DFT results

Task: estimate the r²SCAN result for Mg₅HfPt₆ in Cmmm, no. 65.
Answer: ΔEf -0.96 eV/atom

Q: What does r²SCAN give for Nb₂V₄Ge₃C₃ in C2/c, no. 15?
A: The D(EF) is 0.51 per eV per atom.

Q: What does r2SCAN shifted to the HSE06 gap give for Ba₂ScTaS₆ in R-3m, no. 166?
A: The static index of refraction (electronic only) is 2.90, the ε∞ is 8.40, the index of refraction at 589 nm is 3.70, the long-wavelength Δn is 0.067, the birefringence at 589 nm is 0.072 and the direct absorption onset at α = 1 μm⁻¹ is 1.42 eV.

Task: estimate the r²SCAN result for Sr₂Au₃ZnAl₄ in P-4m2, no. 115.
Answer: mean atoms-in-molecules (AIM) basin volume for Sr 18.7 Å³, mean atoms-in-molecules (AIM) basin volume for Au 35.4 Å³, mean atoms-in-molecules (AIM) basin volume for Zn 21.6 Å³ and mean atoms-in-molecules (AIM) basin volume for Al 11.4 Å³

Task: estimate the r²SCAN result for CaHf4Pd5 in P4/mmm.
Answer: calcium 3d density of states at the Fermi energy per eV per calcium atom 0.42, hafnium 5d density of states at the Fermi energy per eV per hafnium atom 1.13 and palladium 4d density of states at the Fermi energy per eV per palladium atom 0.27

Task: estimate the r2SCAN+rVV10 result for C₁₁H₁₂CuMoN₂O₉P₂ in P-1, no. 2.
Answer: abs(CQ) for Mo 4.04 MHz and highest NQR transition frequency for Mo 1.16 MHz

Task: estimate the r2SCAN+rVV10 result for C₉H₁₀NO₉Sm in P-1, no. 2.
Answer: mean atoms-in-molecules (AIM) basin volume for N 13.4 Å³, mean atoms-in-molecules (AIM) basin volume for H 4.1 Å³, mean atoms-in-molecules (AIM) basin volume for Sm 14.7 Å³, mean atoms-in-molecules (AIM) basin volume for C 7.9 Å³ and mean atoms-in-molecules (AIM) basin volume for O 16.4 Å³

Task: estimate the r²SCAN result for Mg₂ZrIn₅ in I4/mmm, no. 139.
Answer: average net Bader charge per Mg atom 1.31 e, average net Bader charge per Zr atom 1.18 e and average net Bader charge per In atom -0.76 e

Task: estimate the r2SCAN+rVV10 shifted to the HSE06 gap result for RbMgBrCl₂ in P4/mmm, no. 123.
Answer: direct absorption onset at α = 1 μm⁻¹ 5.52 eV, computed absorption onset energy minus bandgap 0.42 eV, direct absorption onset at α = 10 μm⁻¹ 7.00 eV, direct absorption coefficient at 589 nm 0.00 per μm and ideal solar conversion efficiency of a 0.5 micron thick PV cell without phonon-assisted absorption 0.0 %

Task: estimate the r²SCAN result for La3O2F5 in Pnma.
Answer: atomic volume 15.4 Å^3/atom

Task: estimate the r²SCAN result for CuScTiS4 in Imma.
Answer: elastic tensor component C44 45.7 GPa, elastic tensor component C55 49.0 GPa and elastic tensor component C66 30.3 GPa

Task: estimate the r2SCAN+rVV10 result for ZnMoPoO6 in P21212.
Answer: ΔEf -1.71 eV/atom

Q: What does HSE give for La₄SiSI₂ in P2/m, no. 10?
A: The computed band gap Eg is 0.00 eV.

Task: estimate the HSE result for LaBi₃Mn₈O₂₀ in Pm, no. 6.
Answer: computed band gap Eg 2.54 eV

Task: estimate the r²SCAN result for GdTc₃O₁₂ in R3c, no. 161.
Answer: Gd-site Vzz 11.7 ×10²¹ V/m², asymmetry parameter η of the Gd EFG tensor 0.00, abs(CQ) for Gd 358 MHz, highest NQR transition frequency for Gd 179 MHz, Tc-site Vzz -2.66 ×10²¹ V/m² and asymmetry parameter η of the Tc EFG tensor 0.99

Task: estimate the r²SCAN result for NiRh₂Ir₈ in C2/m, no. 12.
Answer: elastic tensor component C44 237 GPa, elastic tensor component C55 166 GPa, elastic tensor component C66 232 GPa, elastic tensor component C15 -31.4 GPa, elastic tensor component C25 -3.8 GPa and elastic tensor component C35 32.9 GPa